{"compound": "CsCl-type InLa", "space_group": "Pm-3m", "method": "vdW-DF3-opt2", "energy of formation [eV per atom]": -0.53}
{"compound": "Ti2WSi3", "space_group": "Amm2", "method": "RPA@r²SCAN", "energy of formation [eV per atom]": -0.28}
{"compound": "LaBaPSe", "space_group": "R3m", "method": "r²SCAN", "energy of formation [eV per atom]": -2.02}
{"compound": "Sn2BaO5", "space_group": "C2/m", "method": "r²SCAN", "energy of formation [eV per atom]": -2.18}
{"compound": "Cu9PtZn2Ni3", "space_group": "Cm", "method": "r²SCAN", "energy of formation [eV per atom]": -0.07}
{"compound": "Ta2LiNaO6", "space_group": "R3", "system": "R3 ordered phase, 23% dissimilar pairs", "method": "DFT-LDA", "remark": "doubtful: it includes the strain energy of another functional's geometry", "energy of formation [eV per atom]": -2.78}
{"compound": "Mg2Pt3Si", "space_group": "R-3m", "method": "MS-PBEl", "energy of formation [eV per atom]": -0.87}
{"compound": "SrCd5", "space_group": "F-43m", "method": "GGA-PBEsol", "energy of formation [eV per atom]": -0.15}